Calculated properties

[r2SCAN+rVV10 with HSE06 band edges] trigonal germanium dioxide (10-10)/monoclinic HZO(10-2) [ferroelectric hafnia (210)] heterointerface: barrier height for holes going from the film to the substrate = -0.719 eV, barrier height for electrons going from the substrate to the film = -1.01 eV
[r2SCAN+rVV10 with HSE06 band edges] P6/mmm YSi2(11-20) on Pnma SnSe(100) (remark: this method failed a lab check: a barrier's change between two metals on one substrate): Schottky barrier height for electrons = 0.181 eV, Schottky barrier height for holes = 0.801 eV
[r2SCAN+rVV10] Fm-3m BaTe(100) on P-1 CaGe2O5(100): separation work = 1.17 J m-2, d_min (film–substrate) = 2.52 Å, interface dipole (ID) = -2.17 eV
[r2SCAN+rVV10] rock salt-type potassium bromide (001)–tin(100) interface (remark: this method failed a lab check: a work of adhesion's change between two substrates): ideal work of separation (W_sep) = 0.260 J m-2, work of adhesion (capped at twice the metal surface energy) = 0.262 J m-2, contact angle = 124 deg